Computed values

* GaO₄Ru (P2₁/c): r2SCAN one-dimensional rms displacement of Ga atoms at 298 K 0.064 Å, one-dimensional rms displacement of Ru atoms at 298 K 0.050 Å, one-dimensional rms displacement of O atoms at 298 K 0.070 Å
* AuGaS₂ (R3̄m): r2SCAN one-dimensional rms displacement of Au atoms at 298 K 0.134 Å, one-dimensional rms displacement of Ga atoms at 298 K 0.103 Å, one-dimensional rms displacement of S atoms at 298 K 0.091 Å
* B₂Na₃O₆Sc (P2₁/c): r2SCAN one-dimensional rms displacement of Na atoms at 298 K 0.130 Å, one-dimensional rms displacement of Sc atoms at 298 K 0.078 Å, one-dimensional rms displacement of B atoms at 298 K 0.081 Å, one-dimensional rms displacement of O atoms at 298 K 0.110 Å
* LaZn3As3 (Pnma): r2SCAN one-dimensional rms displacement of La atoms at 298 K 0.100 Å, one-dimensional rms displacement of Zn atoms at 298 K 0.110 Å, one-dimensional rms displacement of As atoms at 298 K 0.092 Å
* CaZr2TeO8 (Cmmm): r2SCAN one-dimensional rms displacement of Ca atoms at 298 K 0.080 Å, one-dimensional rms displacement of Zr atoms at 298 K 0.064 Å, one-dimensional rms displacement of Te atoms at 298 K 0.051 Å, one-dimensional rms displacement of O atoms at 298 K 0.084 Å
* HfO₁₂Sr₄Zr₃ (P1̄): r2SCAN one-dimensional rms displacement of Sr atoms at 298 K 0.086 Å, one-dimensional rms displacement of Hf atoms at 298 K 0.056 Å, one-dimensional rms displacement of Zr atoms at 298 K 0.057 Å, one-dimensional rms displacement of O atoms at 298 K 0.089 Å
* NiWO4 (P2/c): r²SCAN+U one-dimensional rms displacement of Ni atoms at 298 K 0.067 Å, one-dimensional rms displacement of W atoms at 298 K 0.056 Å, one-dimensional rms displacement of O atoms at 298 K 0.073 Å
* BiGaPd₂Zr₂ (I4̄2d): r2SCAN one-dimensional rms displacement of Zr atoms at 298 K 0.071 Å, one-dimensional rms displacement of Pd atoms at 298 K 0.075 Å, one-dimensional rms displacement of Ga atoms at 298 K 0.081 Å, one-dimensional rms displacement of Bi atoms at 298 K 0.071 Å
* FeHfSi (Pnma): r2SCAN one-dimensional rms displacement of Hf atoms at 298 K 0.058 Å, one-dimensional rms displacement of Fe atoms at 298 K 0.065 Å, one-dimensional rms displacement of Si atoms at 298 K 0.064 Å
* Nd2SiO4Se (Pbcm): r2SCAN one-dimensional rms displacement of Nd atoms at 298 K 0.077 Å, one-dimensional rms displacement of Si atoms at 298 K 0.062 Å, one-dimensional rms displacement of O atoms at 298 K 0.078 Å, one-dimensional rms displacement of Se atoms at 298 K 0.095 Å
* Co₂InO₆Sn (R3): r²SCAN+U one-dimensional rms displacement of Co atoms at 298 K 0.062 Å, one-dimensional rms displacement of In atoms at 298 K 0.062 Å, one-dimensional rms displacement of Sn atoms at 298 K 0.057 Å, one-dimensional rms displacement of O atoms at 298 K 0.071 Å
* ZrCuSiAs-type AsLaOZn: r2SCAN one-dimensional rms displacement of La atoms at 298 K 0.077 Å, one-dimensional rms displacement of Zn atoms at 298 K 0.106 Å, one-dimensional rms displacement of As atoms at 298 K 0.090 Å, one-dimensional rms displacement of O atoms at 298 K 0.085 Å